DFT results

formula, theory, remark, result
glassy Si0.54B0.46O0.9N0.58, r²SCAN+rVV10, a learned potential made the glass, dens. 2.308 g/cm3; Young modulus 93.132 GPa; average cation coordination 3.510; mean nearest-neighbour bond distance 1.573 Å; energy of formation from the elements -1.994 eV/atom
"glassy TiO2–ZrO2 (80 mol% TiO2, 20 mol% ZrO2)", r²SCAN+rVV10, a learned potential made the glass, mass density ρm 4.29 g/cm3
non-crystalline Fe69Nb18B13 (at.%), DFT (r2SCAN), a learned potential made the glass, mass density ρm 7.75 g/cm3
non-crystalline W76Al18Nb6 (at.%), DFT (r2SCAN), a learned potential made the glass; some cells are partly ordered, mass density ρm 15.3 g/cm3
glassy Ge38Si14Se33.1S14.9 (at.%), a learned potential, -, dens. 3.797 g/cm3; number density 36.610 atoms/nm³; average number of nearest neighbors per atom 3.032
"glassy Ta2O5–HfO2–ZrO2 (56.2 mol% Ta2O5, 23.4 mol% HfO2, 20.3 mol% ZrO2)", r²SCAN+rVV10, a learned potential made the glass, dens. 7.594 g/cm3; Young modulus 111.420 GPa; average cation coordination 5.891; mean nearest-neighbour bond distance 2.006 Å; energy of formation from the elements -3.194 eV/atom
"glassy SiO2–ZnO–Al2O3 (67 mol% SiO2, 26.6 mol% ZnO, 6.4 mol% Al2O3)", r²SCAN+rVV10, a learned potential made the glass, mass density ρm 2.86 g/cm3
glassy Ag20Te56Se24 (at.%), r²SCAN+rVV10, a learned potential made the glass, dens. 6.304 g/cm3; Young modulus 26.311 GPa; average number of nearest neighbors per atom 3.390; mean nearest-neighbour bond distance 2.797 Å; energy of formation from the elements 0.055 eV/atom
"glassy SiO2–K2O–TiO2 (86.6 mol% SiO2, 7 mol% K2O, 6.4 mol% TiO2)", r²SCAN+rVV10, a learned potential made the glass; the cells have voids, mass density ρm 2.32 g/cm3
non-crystalline Fe63Co26P11 (at.%), DFT (r2SCAN), a learned potential made the glass, mass density ρm 7.64 g/cm3
amorphous Y34Hf33Si33 oxide, r²SCAN+rVV10, a learned potential made the glass, dens. 5.624 g/cm3; Young modulus 104.224 GPa; average cation coordination 5.557; mean nearest-neighbour bond distance 2.071 Å; energy of formation from the elements -3.517 eV/atom
"glassy Al2O3–MgO–La2O3–SiO2 (27 mol% Al2O3, 45.4 mol% MgO, 14.9 mol% La2O3, 12.8 mol% SiO2)", a learned potential, -, dens. 3.828 g/cm3; number density 76.458 atoms/nm³; mean coordination of the cations 4.985
glassy Al0.58Hf0.27Si0.15O0.68N0.68, r²SCAN+rVV10, a learned potential made the glass, mass density ρm 5.28 g/cm3
amorphous Ge38Se57S5, r²SCAN+rVV10, a learned potential made the glass, dens. 4.242 g/cm3; Young modulus 20.223 GPa; average number of nearest neighbors per atom 2.743; mean nearest-neighbour bond distance 2.383 Å; energy of formation from the elements -0.196 eV/atom
amorphous Nb62La38 oxide, r²SCAN+rVV10, a learned potential made the glass, mass density ρm 5.32 g/cm3
"glassy Nb2O5–HfO2–TeO2 (42.9 mol% Nb2O5, 47.1 mol% HfO2, 10 mol% TeO2)", r²SCAN+rVV10, a learned potential made the glass, dens. 5.909 g/cm3; Young modulus 88.613 GPa; average cation coordination 5.783; mean nearest-neighbour bond distance 2.015 Å; energy of formation from the elements -3.009 eV/atom
"glassy SiO2–TiO2–Al2O3 (67.7 mol% SiO2, 26.5 mol% TiO2, 5.8 mol% Al2O3)", r²SCAN+rVV10, a learned potential made the glass, mass density ρm 2.48 g/cm3
glassy HfO0.88N0.75, r²SCAN+rVV10, a learned potential made the glass, mass density ρm 9.77 g/cm3
"glassy In2O3–HfO2–ZnO (49.3 mol% In2O3, 41.8 mol% HfO2, 9 mol% ZnO)", r²SCAN+rVV10, a learned potential made the glass, mass density ρm 7.56 g/cm3
"glassy Al2O3–B2O3–SiO2 (48.7 mol% Al2O3, 19.3 mol% B2O3, 31.9 mol% SiO2)", r²SCAN+rVV10, a learned potential made the glass, mass density ρm 2.65 g/cm3
glassy Ge15Te10Se75 (at.%), r²SCAN+rVV10, a learned potential made the glass, dens. 4.399 g/cm3; Young modulus 13.527 GPa; average number of nearest neighbors per atom 2.317; mean nearest-neighbour bond distance 2.411 Å; energy of formation from the elements -0.044 eV/atom
"glassy SiO2–P2O5–Al2O3 (73.4 mol% SiO2, 15.2 mol% P2O5, 11.4 mol% Al2O3)", r²SCAN+rVV10, a learned potential made the glass, dens. 2.326 g/cm3; Young modulus 62.409 GPa; average cation coordination 4.030; mean nearest-neighbour bond distance 1.622 Å; energy of formation from the elements -2.828 eV/atom
amorphous Ge25Te52.5S22.5, a learned potential, -, dens. 4.627 g/cm3; number density 30.166 atoms/nm³; average number of nearest neighbors per atom 2.603
"glassy TiO2–ZrO2 (56 mol% TiO2, 44 mol% ZrO2)", r²SCAN+rVV10, a learned potential made the glass, dens. 4.766 g/cm3; Young modulus 145.169 GPa; average cation coordination 6.275; mean nearest-neighbour bond distance 2.044 Å; energy of formation from the elements -3.466 eV/atom
"glassy ZrO2–TiO2 (89 mol% ZrO2, 11 mol% TiO2)", r²SCAN+rVV10, a learned potential made the glass, mass density ρm 5.39 g/cm3
"glassy HfO2–ZrO2–SrO (62 mol% HfO2, 25 mol% ZrO2, 13 mol% SrO)", r²SCAN+rVV10, a learned potential made the glass, dens. 7.651 g/cm3; Young modulus 122.136 GPa; average cation coordination 6.413; mean nearest-neighbour bond distance 2.187 Å; energy of formation from the elements -3.676 eV/atom
glassy Ge25As5Te23Se47 (at.%), r²SCAN+rVV10, a learned potential made the glass, dens. 4.652 g/cm3; Young modulus 18.408 GPa; average number of nearest neighbors per atom 2.573; mean nearest-neighbour bond distance 2.474 Å; energy of formation from the elements -0.096 eV/atom
non-crystalline Co50W50, DFT (r2SCAN), a learned potential made the glass; some cells are partly ordered, mass density ρm 15.1 g/cm3
"glassy In2O3–ZrO2 (90.5 mol% In2O3, 9.5 mol% ZrO2)", r²SCAN+rVV10, a learned potential made the glass, dens. 6.866 g/cm3; Young modulus 116.430 GPa; average cation coordination 5.720; mean nearest-neighbour bond distance 2.165 Å; energy of formation from the elements -1.895 eV/atom
non-crystalline Fe69Ta19B12 (at.%), DFT (r2SCAN), a learned potential made the glass, dens. 10.063 g/cm3; average number of nearest neighbors per atom 12.305; mean nearest-neighbour bond distance 2.594 Å; energy of formation from the elements 0.057 eV/atom
"glassy ZnO–SnO2–GeO2–WO3 (46 mol% ZnO, 23 mol% SnO2, 17 mol% GeO2, 14 mol% WO3)", r²SCAN+rVV10, a learned potential made the glass, mass density ρm 5.89 g/cm3
amorphous Ge50Sn10Te23S17, r²SCAN+rVV10, a learned potential made the glass, dens. 5.168 g/cm3; Young modulus 42.343 GPa; average number of nearest neighbors per atom 3.210; mean nearest-neighbour bond distance 2.593 Å; energy of formation from the elements -0.027 eV/atom